First-principles data

PET-OMat-S (machine-learned potential) predicts that the Fe-Co-Rh compound FeCo2Rh (space group C2/m) has a minimum optical phonon frequency ω_min at the Γ point (imaginary modes negative) of 130.6 cm-1. TM gives ordered CsZn1.5Cd2.5PAs2 (space group Fmm2) (remark: doubtful: it includes the strain energy of another functional's geometry) a formation energy of -0.21 eV/atom. HSEsol predicts that PdTe2Br6 (space group P-1) has a computed bandgap of 1.78 eV. Stillinger-Weber (force field) gives ordered Cd0.8Zn0.2S (space group R3m) (ε_biax = +1.6% in the (0001) plane) a ΔE vs. the undeformed cell of 5.407 meV atom⁻¹ and a mean biaxial stress (tension positive) of 2.234 GPa. PET-OMat-S (machine-learned potential) gives molybdenum manganese iridium germanide (MoMnIrGe) (space group F-43m) a longitudinal sound speed in the polycrystalline material of 5.282 km s⁻¹, a shear sound speed (polycrystalline) of 2.729 km s⁻¹ and a Debye temperature from elastic constants of 376.1 K. GLLB-SC gives Bi2Sr5OTe (space group P4/mmm) (external pressure of 4.5 GPa) a directional harmonic mean hole mass ⟨1/mh*⟩⁻¹ of 0.232 m_e. rVV10 predicts that C8H14O6Te2 (space group P-1) has a computed bandgap of 3.19 eV. DFT-PBEsol gives the Fe-Ni-Al compound Fe2NiAl3 (space group P4/mmm) a formation energy of -0.49 eV/atom. DFT-r2SCAN predicts that PbSb2O6 (space group Pmma) has a density of 7.433 g/cm^3, a mean distance to the closest neighbouring atom of 2.023 Å, a unit-cell parameter a of 10.17 Å, a lattice parameter b of 3.851 Å, a lattice parameter c of 6.237 Å and an average distance from the Sb site to its 6 nearest neighbors of 1.970 Å. r2SCAN+D3(BJ) predicts that ordered BiSe1.75S0.25 (space group Cm) (-0.8% axial strain in the [010] direction) has a conduction-band effective mass of 0.24 m_e. DFT-PBEsol predicts that the Sr-Ag-Sn compound SrAg2Sn2 (space group P4/nmm) has a computed bandgap of 0.00 eV. DFT-PBEsol predicts that BaSb2O6 (space group P-31m) (with the lattice vectors of PbSb2O6) has an ε(0) of 9.4. DFT-r2SCAN predicts that scandium titanium tin nitride (Sc3TiSn2N2) (space group P3m1) (ε_biax = -1.6% in the (0001) plane) has an out-of-plane strain normal to (0001) of 0.777 %. HSE06+D3 predicts that XeF2 (space group I4/mmm) (external pressure of 4 GPa) has a unit-cell parameter a of 3.984 Å, a lattice parameter c of 6.923 Å, a density of 5.117 g/cm^3, a mean distance to the closest neighbouring atom of 1.992 Å, a minimum distance from Xe to its nearest neighbors of 1.992 Å and a maximum first-shell bond length around xenon of 1.992 Å. Measurements on XeF2 (body-centered tetragonal, I4/mmm) at ambient pressure find a = 4.32, c = 6.99 Å. Measurements on XeF2 (tetragonal, I4/mmm) at ambient pressure find a density of 4.32 g/cm³ (calculated from crystal structure). MACE-MPA-0 (machine-learned potential) predicts that ordered AlP0.4As0.4Sb0.2 (space group C2) has a Debye temperature from elastic constants of 390.6 K. DFT-PBEsol gives cobalt iridium germanide (CoIr3Ge2) (space group P-6m2) a N(E) within ~0.2 eV of EF of 0.616 states/eV per atom.